First-principles data

WOF4 [I4] was studied in optB88-vdW//rev-vdW-DF2 (remark: not checked against measurements; has imaginary modes), where its ΔH_f(298 K), harmonic, vs. W(s), O2(g, 1 bar) and F2(g, 1 bar) equals -2.753 eV atom⁻¹. Within RPBE//rev-vdW-DF2, tetragonal tungsten disilicide [I4/mmm, tetragonal] is found to have a ΔH_f(298 K), harmonic approximation of -0.308 eV atom⁻¹. Within rev-vdW-DF2, titanium difluoride (TiF2) [Fm-3m, cubic] (remark: not checked against measurements; open d shells are described poorly without a U) is found to have an enthalpy of formation at 298 K from solid Ti and F2 gas at 1 bar (harmonic approximation) of -2.834 eV atom⁻¹. Within rev-vdW-DF2, Hf7P4 [C2/m] (remark: not checked against measurements) is found to have a formation enthalpy at 298 K including harmonic vibrational contributions, with solid Hf and black phosphorus as reference states of -1.091 eV atom⁻¹. Pd15P2 [R-3, rhombohedral] was studied in r2SCAN+rVV10//rev-vdW-DF2 (remark: not checked against measurements; counts from a falsely ferromagnetic state of an element), where its formation enthalpy at 298 K including harmonic vibrational contributions, with solid Pd and black phosphorus as reference states equals -0.266 eV atom⁻¹. O3-nickel dioxide was studied in rev-vdW-DF2 (remark: not checked against measurements), where its enthalpy of formation at 298 K from solid Ni and O2 gas at 1 bar (harmonic approximation) equals -0.785 eV atom⁻¹. Within optB88-vdW//rev-vdW-DF2, trimolybdenum phosphide (Mo3P) [I-42m, tetragonal] (remark: not checked against measurements) is found to have a formation enthalpy at 298 K including harmonic vibrational contributions, with solid Mo and black phosphorus as reference states of -0.309 eV atom⁻¹. tungsten(III) chloride (WCl3) [R-3, rhombohedral] was studied in optB88-vdW//rev-vdW-DF2 (remark: not checked against measurements; has imaginary modes; open d shells are described poorly without a U), where its enthalpy of formation at 298 K from solid W and Cl2 gas at 1 bar (harmonic approximation) equals -1.006 eV atom⁻¹. A15 Mo3Al [Pm-3n, cubic] was studied in rev-vdW-DF2, where its ΔH_f(298 K), harmonic approximation equals -0.229 eV atom⁻¹. Within RPBE//rev-vdW-DF2, V2H [C2/m] (remark: not checked against measurements) is found to have an enthalpy of formation at 298 K from solid V and H2 gas at 1 bar (harmonic approximation) of -0.097 eV atom⁻¹. dihafnium silicide (Hf2Si) [I4/mcm, tetragonal] was studied in RPBE//rev-vdW-DF2, where its ΔH_f(298 K), harmonic approximation equals -0.722 eV atom⁻¹. CrB-type vanadium monoboride was studied in r2SCAN+rVV10//rev-vdW-DF2 (remark: not checked against measurements), where its ΔH_f(298 K), harmonic approximation equals -0.933 eV atom⁻¹. Within rev-vdW-DF2, MoI3 [P63/mcm] (remark: not checked against measurements; has imaginary modes; open d shells are described poorly without a U) is found to have an enthalpy of formation at 298 K from solid Mo and I2 gas at 1 bar (harmonic approximation) of -0.466 eV atom⁻¹. Within optB88-vdW//rev-vdW-DF2, TiP-type hafnium phosphide [P6_3/mmc, hexagonal] (remark: not checked against measurements) is found to have a formation enthalpy at 298 K including harmonic vibrational contributions, with solid Hf and black phosphorus as reference states of -1.326 eV atom⁻¹. fluorite-type platinum dialuminide was studied in optB88-vdW//rev-vdW-DF2, where its ΔH_f(298 K), harmonic approximation equals -0.958 eV atom⁻¹. Within optB88-vdW//rev-vdW-DF2, dizirconium silicide (Zr2Si) [I4/mcm, tetragonal] is found to have a ΔH_f(298 K), harmonic approximation of -0.734 eV atom⁻¹.